rutile TiO2, point defect Os_{Ti}, charge +1, spin 3/2, about D2h symmetry, nucleus: Ti with 6 O at 1.93 to 2.00 Å, 3.59 Å from the atom with the most spin, mean of 4 alike by PBEsol on HSE06 geometries (remark: not checked against measurements) => quadrupole coupling constant eQV_zz/h for titanium-47 -16.9 MHz
bixbyite In2O3 (Ia-3, no. 206), (O_{i}–Ti_{In}) defect complex, charge +2, spin 1/2, on the In site with 6 O at a mean 2.19 Å, about C1 symmetry, nucleus: Ti with 7 O at 1.91 to 2.13 Å, part of the defect, 2.13 Å from the atom with the most spin by PBEsol on HSE06 geometries (remark: not checked against measurements) => quadrupole coupling constant eQV_zz/h for titanium-47 23.7 MHz